Calculated properties

When zirconium mononitride (ZrN) in P6<sub>3</sub>/mmc (under biaxial strain of -1.5% in the (0001) plane) is calculated with PBE, the average DOS within approximately ±0.2 eV of the Fermi level is 0.278 states/eV per atom.